Computed values

When face-centered cubic silver is calculated with WC (remark: doubtful: it includes the strain energy of another functional's geometry), the energy relative to hcp is -4.87 meV atom⁻¹.